DFT results

TM predicts that the (100) surface plane of tetragonal Mg2Ir2Si [P4/mbm] (d_slab = 12.2 Å) has a D(E) averaged from about 0.2 eV below to about 0.2 eV above E_F of 0.430 states/eV per atom.

DFT-PBEsol predicts that hexagonal LaPtAs [P-6m2] has a D(E) averaged from about 0.2 eV below to about 0.2 eV above E_F of 0.382 states/eV per atom, an avg. Fermi velocity v_F of 3.598 10⁵ m/s, a Hill-averaged shear modulus G_H of 44.39 GPa, a Hill Young's modulus E_H of 117.8 GPa, an elastic stiffness constant C11 of 210.4 GPa and an elastic stiffness constant C12 of 130.9 GPa.

DFT-PBEsol gives the (100) surface plane of monoclinic In5Sn6 [C2/m] (d_slab = 9.1 Å) (remark: doubtful) a D(E) averaged from about 0.2 eV below to about 0.2 eV above E_F of 0.448 states/eV per atom.

DFT-PBEsol gives the (101) surface of Ti2Ag [I4/mmm] (8.4 Å film) a D(E) averaged from about 0.2 eV below to about 0.2 eV above E_F of 1.252 states/eV per atom.

DFT (LDA) gives the (001) surface plane of orthorhombic YNiIn2 [Cmcm] (d_slab = 3.6 Å) a D(E) averaged from about 0.2 eV below to about 0.2 eV above E_F of 1.192 states/eV per atom.

DFT-r2SCAN predicts that the (001) surface plane of orthorhombic Fe5Co6Al [Immm] (d_slab = 6.0 Å) has a D(E) averaged from about 0.2 eV below to about 0.2 eV above E_F of 0.521 states/eV per atom, a spin polarisation near the Fermi level of -52.24 % and a maximum local spin moment of 3.136 μB.

DFT-PBEsol gives the (11-20) surface plane of hexagonal SrAuAs [P-6m2] (d_slab = 11.0 Å) a D(E) averaged from about 0.2 eV below to about 0.2 eV above E_F of 0.215 states/eV per atom.

rVV10 gives a sheet of TiHfTaSe6 [Cm] (1 layer) a D(E) averaged from about 0.2 eV below to about 0.2 eV above E_F of 0.457 states/eV per atom.

DFT-PBEsol predicts that a film, in (10-10) orientation, of Hf2Co3Ge (film thickness ~9 Å, plane indexed on the ordered lattice, Ni replacing the outermost Co atoms) has a D(E) averaged from about 0.2 eV below to about 0.2 eV above E_F of 0.917 states/eV per atom.

DFT-HSE06 predicts that tetragonal Y5ScAl4 [P4/mmm] has a D(E) averaged from about 0.2 eV below to about 0.2 eV above E_F of 0.507 states/eV per atom.

DFT-r2SCAN predicts that tetragonal TaVGe [P4/nmm] has a D(E) averaged from about 0.2 eV below to about 0.2 eV above E_F of 0.535 states/eV per atom.

vdW-DF predicts that a film, in (110) orientation, of Ti4IrCu (roughly 8 angstroms thick) has a D(E) averaged from about 0.2 eV below to about 0.2 eV above E_F of 1.079 states/eV per atom.

DFT-PBEsol gives the (11-20) surface plane of rhombohedral V2ZnN [R-3m] (d_slab = 7.1 Å) a D(E) averaged from about 0.2 eV below to about 0.2 eV above E_F of 0.739 states/eV per atom.

r2SCAN+SOC predicts that tetragonal ScZr4Cu [P4/mmm] has a D(E) averaged from about 0.2 eV below to about 0.2 eV above E_F of 1.153 states/eV per atom.

DFT-HSE06 predicts that the (100) surface of TiTa2W8 [C2/m] (15.6 Å film) has a D(E) averaged from about 0.2 eV below to about 0.2 eV above E_F of 0.483 states/eV per atom.

mBEEF predicts that a sheet of ScIBr [P21/m] (4 layers) (remark: doubtful: the cells may differ in a second way, such as a distortion that only some of them made, so their differences needn't come from the stated change) has a D(E) averaged from about 0.2 eV below to about 0.2 eV above E_F of 0.690 states/eV per atom.